DFT results

## MgO, Mg-site Pd (PdMg), charge -1, spin 1/2, about D4h symmetry, nucleus: Mg with 6 O at 1.92 to 2.13 Å, 4.3 Å from the atom with the most spin, mean of 2 alike
r²SCAN on HSE06 geometries results
e²qQ/h for ²⁵Mg: -12.3 MHz
net unpaired spin inside the atomic Voronoi polyhedron: -0.001 electrons

## Ge–Si bond oxidation in GeH₂(OH)-SiH₃ (SiGe cluster model) by aqueous H₂SO₅, 3 extra explicit H2O, preassociated etchant at 1 mol/L, multistep oxidation
PBE0-D3(BJ)/SMD//B3LYP-D4 results
remark: this method missed its lab check
Gibbs free energy of association of the separated reactants into the reactant complex at 25 °C: 8.0 kJ/mol
ΔG (separated reactants → intermediate, bond uncleaved, T = 25 °C): 69.1 kJ/mol
Gibbs energy of the second transition state relative to the separated reactants (Ge-O forms, Ge-Si breaks, O-O breaks and H transfer, 25 °C): 77.0 kJ/mol
Gibbs energy ΔG of the post-reactive complex relative to the reactants at infinite separation (25 °C): -436.6 kJ/mol

## (0001)-oriented wurtzite Al₀.₆₇Sc₀.₃₃N between shorted (110)-oriented molybdenum electrodes, 8 cation planes thick, ordered alloy with zigzag chains of the rarer cation, at +1% biaxial strain, bcc Mo strained to fit the film, abrupt single-domain model
r²SCAN+rVV10 results
remark: this method missed its lab check; includes any change in the interface's bonding
ferroelectric modulation of the electron barrier height (polarisation away from minus towards the electrode): -0.31 eV
effective screening length of the electrodes: -0.014 Å

## Si₀.₅Ge₀.₅(100) p(2×2) buckled-dimer surface with 13.1 H atoms nm⁻² adsorbed on the initially clean surface, removal of one surface atom as SiH3(g), 1.23 nm² slab cell
RPBE//r²SCAN+rVV10 results
remark: not checked against measurements; a rebuilt layer, which a real surface needn't reach; an upper bound; one random arrangement of the alloy
energy cost of removal at the easiest site found, with any ligands abstracted from the surface: 2.38 eV

## reaction CHCHCH* + O* → CHCHC* + OH* on the Rh(100) surface
optB88-vdW//rev-vdW-DF2 results
remark: not checked against measurements
reaction energy E_rxn, non-interacting separate adsorbates: 0.30 eV

## O/Ru(0001) at θ = 1/4 ML, hcp hollow sites, (2×2), band of the symmetric N-C stretch of CH3 bonded to N (4 modes per cell) at the reacting site after the step Hf(NMe2)4 → Hf(NMe2)3* + NMe2*, 1.0 nm² per periodic cell
rev-vdW-DF2 results
remark: such values missed their lab check in r2SCAN+rVV10; the product may have lower forms
intensity-weighted average harmonic wavenumber: 948 cm^-1

## In on Si's site near the interface of amorphous SiO2 on amorphous InGaZnO4, 0.2 Å into the amorphous SiO2 from interface 1, at a site bonded to 4 O
HISS results
remark: one site in one model; the same calculation in HSE06 missed its lab check
(0/-1) charge transition level above the VBM of amorphous InGaZnO₄: 1.52 eV

## NO on clean hexagonal La₂O₃(0001), not dissociated, surface concentration 0.83E14 cm-2
HSE06-D3//r²SCAN+rVV10 results
remark: not checked against measurements
energy of adsorption, negative when adsorption is favorable: -0.26 eV

## gallium zinc oxide (amorphous, 1 Ga per 5 Zn), Zn atom (bonded to 4 O; 2.92 Å from the defect) at an O vacancy (charge 0; the missing O was bonded to 4 Zn; nearest metals Zn at 1.3 Å, Zn at 1.7 Å, Zn at 1.8 Å, Zn at 2.9 Å and Zn at 3.5 Å)
DFT-r2SCAN results
remark: such values missed their lab check; a learned potential made the glass
nuclear quadrupole coupling constant C_Q of ⁶⁷Zn: 23.6 MHz
electric field gradient asymmetry parameter: 0.51

## Si₂H₆(ads) → SiH₃SiH₂(ads) + H(ads) on Ir(211) at a F precoverage of 12.8 nm⁻², slab cell with a surface area of 1.09 nm²
harmonic transition-state theory on r²SCAN+rVV10//rev-vdW-DF2 results
remark: the same calculation in rev-vdW-DF2 missed its lab check on clean surfaces' barriers; the layer rearranges into a higher form than its reference, and a lower one may exist; the barrier may be too low, as DFT didn't follow the whole path; an earlier saddle may be higher
log10 of the unblocked reaction probability per gas-surface encounter at 300 °C (no blocking by the layer): 0.0

## gallium zinc oxide (amorphous, 5 Ga per 1 Zn), Zn atom (bonded to 4 O at 1.92 to 1.95 Å), defect-free, melt-quenched sample 8
LAK on r²SCAN geometries results
remark: such values missed their lab check; a learned potential made the glass
nuclear quadrupole coupling constant C_Q of ⁶⁷Zn: 13.3 MHz

## Si, complex of a Na interstitial and a substitutional Pt atom (Naᵢ–Pt_Si), charge 0, spin 1/2, about C1 symmetry, nucleus: Si with 4 Si at 2.33 to 2.36 Å, 3.96 Å from the atom with the most spin
DFT-HSE06 results
remark: the ground state is unsure; the isotropic part lacks core polarization
smallest-magnitude principal value of the ²⁹Si hyperfine tensor: -16.0 MHz
intermediate-magnitude principal value of the ²⁹Si hyperfine tensor: -17.2 MHz
largest-magnitude principal value of the ²⁹Si hyperfine tensor: -27.8 MHz

## 4H-SiC, complex of C-site S and a C antisite on the Si site (SC–CSi), 4H polytype, charge +1, spin 1/2, on the hexagonal site of C and the quasi-cubic site of Si, about Cs symmetry, nucleus: Si with 4 C at 1.87 to 1.90 Å, 2.63 Å from the atom with the most spin
DFT-HSE06 results
remark: the isotropic part lacks core polarization
²⁹Si isotropic hyperfine coupling constant: -35.6 MHz
²⁹Si anisotropic HFCC A_aniso (A∥ = A_iso + 2A_aniso): -2.15 MHz

## gas-phase ligand exchange PtH2(MeCp)(CH3) + AlH3 → PtH3(MeCp) + AlH2(CH3)
PW6B95-D3(BJ)//ωB97X-D3(BJ) results
remark: not checked against measurements
ΔH_rxn at 298 K: -65.8 kJ/mol

## HfSi(210) surface reaction SiI₂* → SiI* + I* (Si-terminated slab, cell edges b < c < a)
harmonic transition-state theory on RPBE//rev-vdW-DF2 results
decadic logarithm of the forward rate coefficient in s⁻¹ at 200 °C: 10.3
decadic logarithm of the forward rate coefficient in s⁻¹ at 300 °C: 10.7
decadic logarithm of the forward rate coefficient in s⁻¹ at 400 °C: 11.0
log10(k_rev/s⁻¹) at 300 °C, per site at unit coverages: 9.8
log10 of the reactive sticking probability at 300 °C: 0.0

## (110) NiF₂, reaction Ni(HCOO)* + F* + HCOOH(g) → Ni(HCOO)2* + HF(g) at a top Ni atom (originally bonded to 5 F), 1.20 nm² slab cell
HSE06-D3(BJ)//r²SCAN+rVV10 results
remark: not checked against measurements
reaction energy for uptake of the ligand: -0.25 eV